{"formula": "orthorhombic Sc₃AgS", "sg": "Cmcm", "xc": "r2SCAN meta-GGA", "G [GPa]": 39, "elastic modulus [GPa]": 102}